Calculated properties

intermetallic NiPd₂ (space group R-3m, no. 166) by r2SCAN → density 10.85 g/cm³, cohesive energy 4.29 eV/atom, states at Fermi level 0.522 per eV per atom
K₃TlV₂O₈ (potassium thallium vanadium oxide) (space group P-3m1, no. 164) by r2SCAN → density 4.10 g/cm³, energy above competing phases 11 meV/atom, cohesive energy 4.82 eV/atom